Within PBEsol, the (010) surface of IrIn3 (space group Pnma) (8.3 Å film) (remark: doubtful) is found to have a D(E) averaged from about 0.2 eV below to about 0.2 eV above E<sub>F</sub> of 0.502 states/eV per atom.